Calculations on substitutional arsenic on the sulfur site (AsS) in galena (PbS) (space group Fm-3m) (1 of 16 replaced) with DFT (PBE) yield a substitutional energy of 1.66 eV.
With HSE06@PBE, we obtain for the (100) facet of AlGaInAs3 (space group Imm2) (4.1 Å thick film) a calculated minimum direct band gap of 2.139 eV.
With r2SCAN+D4, we obtain for substitutional selenium on the sulfur site (SeS) in CuS2 (space group Pa-3) (with 12.5% selenium) a density of electronic states g(E) within roughly 0.4 eV on either side of the Fermi level of 0.509 states/eV per atom.
Calculations on Sn2SiGe5 (space group Ima2) with DFT-LDA (remark: doubtful: it includes the strain energy of another functional's geometry) yield a formation energy from the elements of 0.08 eV per atom.